Simulation summary

The Al_B-Be_B associate in h-boron nitride in No. 194 (at the measured lattice, charge 0, spin 1/2, about C1 symmetry, nucleus: N with 2 B at 1.41 Å and 1 Be at 1.55 Å, 2.55 Å from the atom with the most spin) was studied in PBEsol on HSE06 geometries, where its isotropic ¹⁴N hyperfine coupling a equals 6.74 MHz, its axial ¹⁴N hyperfine coupling b (A∥ = a + 2b) equals 4.52 MHz, its quadrupole coupling eQVzz/h of ¹⁴N equals -1.69 MHz and its net spin on the atom (in its Voronoi cell) equals 0.081 electrons.
Within DD-PBE0 on HSE06 geometries, the Li_Ga-F_i associate in wurtzite gallium(III) nitride in No. 186 (charge -2, spin 1/2, about Cs symmetry, nucleus: N with 4 Ga at 1.93 to 1.98 Å, 2.84 Å from the atom with the most spin, mean of 2 alike) is found to have an isotropic ¹⁴N hyperfine coupling a of 2.40 MHz, an axial ¹⁴N hyperfine coupling b (A∥ = a + 2b) of 1.20 MHz, a quadrupole coupling eQVzz/h of ¹⁴N of -0.44 MHz and a net spin on the atom (in its Voronoi cell) of 0.018 electrons.
The Zn_Al-Va_N associate in w-aluminum nitride (charge -1, spin 1/2, about Cs symmetry, nucleus: N with 4 Al at 1.87 to 1.89 Å, 1.88 Å from the atom with the most spin) was studied in r2SCAN on HSE06 geometries (remark: in a test radical the isotropic part was over 25% off the all-electron value), where its isotropic ¹⁴N hyperfine coupling a equals 22.7 MHz and its axial ¹⁴N hyperfine coupling b (A∥ = a + 2b) equals 2.27 MHz.
Within HSE06, Pd on Si's site in β-Si3N4 in P63/m (charge +1, spin 1/2, about Cs symmetry, nucleus: N with 3 Si at 1.73 to 1.74 Å, 4.51 Å from the atom with the most spin, mean of 2 alike) is found to have an isotropic ¹⁴N hyperfine coupling a of 3.96 MHz, an axial ¹⁴N hyperfine coupling b (A∥ = a + 2b) of 2.01 MHz, a quadrupole coupling eQVzz/h of ¹⁴N of -2.12 MHz, a field-gradient asymmetry η of 0.19, a net spin on the atom (in its Voronoi cell) of 0.035 electrons and a net s spin on the atom (in its PAW sphere) of 0.002 electrons.